DFT results

With DFT-r2SCAN, we obtain for Rh3Zn2Sb (rhodium zinc antimonide) (P-3m1) (-0.8% uniaxial strain along [11-20]) a volume of 14.6 Å³ per atom. With DFT-PBEsol, we obtain for Ba3Ag3AuIn2 (Cm) (+0.5% biaxial strain in the (100) plane) a volume of 28.8 Å³ per atom. Calculations on Sr3MgFe2O9 (strontium magnesium iron oxide) (P-3m1) (-3% biaxial strain in the (0001) plane) with DFT-PBEsol yield a magnetic moment of 0.00 μB per atom. Calculations on the Sc-Zr-Li compound Sc4ZrLi5 (P4/mmm) with DFT-PBEsol yield a formation energy of 0.27 eV per atom. Calculations on W3Au (Pm-3n) (-1.6% uniaxial strain along [111]) with r2SCAN+SOC yield a uniaxial stress, positive in tension of -1.305 GPa. Calculations on La2FeGaC (P4/mmm) (on the lattice of Sc2FeGaC) with optB86b-vdW yield a density of states within about 0.2 eV of the Fermi level of 0.789 states/eV per atom and a largest spin moment on one atom of 0.000 μB. With DFT-HSE06, we obtain for Ti6C3N2 (C2/m) (remark: doubtful: it includes the strain energy of another functional's geometry) a formation energy of -1.39 eV per atom. Calculations on SrIr2Si2 (strontium iridium silicide) (I4/mmm) (+1.5% uniaxial strain along [100]) with DFT-r2SCAN yield a lattice constant c of 10.42 Å, a density of 9.742 g/cm³, a mean distance to the nearest neighbour of 2.565 Å, a shortest distance from Ir to its first shell of neighbours of 2.393 Å, a longest distance from Ir to its first shell of neighbours of 2.420 Å and a mean transverse strain of -0.447 %. Calculations on Pb2CdSn3S6 (lead cadmium tin sulfide) (C2/m) (-3% uniaxial strain along [100], other dimensions held) with DFT-r2SCAN yield a calculated band gap of 0.34 eV. Calculations on Cu2HgSiSeS2Te (Cm) (+3% uniaxial strain along [001], other dimensions held) with DFT-r2SCAN (remark: doubtful) yield an electron effective mass of 0.14 electron masses. Calculations on the Mn-Fe-Cd compound MnFe2Cd (P4/mmm) with DFT (LDA) (remark: doubtful) yield a volume of 12.4 Å³ per atom. Calculations on HfZrSi4C6 (Cm) with GW (G0W0 from r2SCAN) yield a calculated smallest direct gap of 0.979 eV. With DFT-PBEsol, we obtain for the Fe-Co-Al compound Fe3CoAl4 (P4/mmm) (at 2 GPa) a density of states within about 0.2 eV of the Fermi level of 0.883 states/eV per atom, a spin polarisation near the Fermi level of -64.94 %, a largest spin moment on one atom of 0.709 μB, a magnetocrystalline anisotropy (positive for an easy axis) of -0.009 meV/atom, a magnetocrystalline anisotropy per volume (positive for an easy axis) of -0.122 MJ/m³ and an orbital moment of the most magnetic element of 0.037 μB. With PBE0@PBE, we obtain for BiAlB2O6 (C2) a calculated smallest direct gap of 6.694 eV. Calculations on CrB-type scandium monosilicide (Cmcm) (at 4 GPa) with DFT-r2SCAN yield a volume of 17.5 Å³ per atom. Calculations on AsBi3Se2Te4 (Imm2) with DFT-HSE06 (remark: doubtful: it includes the strain energy of another functional's geometry) yield a formation energy of 0.04 eV per atom. Calculations on AgAlSiO4 (I-4) with RPA@r2SCAN (remark: doubtful: it includes the strain energy of another functional's geometry) yield a formation energy of -2.54 eV per atom. Calculations on MnGeTe3 (R-3) (no spin) with N12 (remark: doubtful: it includes the strain energy of another functional's geometry) yield an energy relative to the ferromagnetic start of 339.9 meV per Mn atom. With DFT-r2SCAN, we obtain for ordered Sc0.6In0.4N (Immm) (+1.5% biaxial strain in the (100) plane) a lattice constant a of 3.208 Å, a lattice constant b of 4.650 Å, a lattice constant c of 16.32 Å, a density of 5.930 g/cm³, a mean distance to the nearest neighbour of 2.265 Å and a shortest distance from Sc to its first shell of neighbours of 2.221 Å. With LDA (VWN), we obtain for the Y-Pt-Ag compound YPt4Ag (F-43m) (on the lattice of CaPt4Ag) a calculated band gap of 0.00 eV. Calculations on Na2MnTeO6 (R3) (spins alternating (10-11) planes) with DFT-HSE06 yield a largest spin moment on one atom of 2.957 μB. With DFT-r2SCAN, we obtain for PbTl2MoWO8 (R3m) a formation energy of -1.85 eV per atom. Calculations on Cd2AuZn3 (R-3m) (+2% biaxial strain in the (0001) plane) with vdW-DF yield a density of states within about 0.2 eV of the Fermi level of 0.237 states/eV per atom. With MACE-MPA-0 (machine-learned potential), we obtain for La5SbBi4 (I4/m) a bulk modulus of 49 GPa.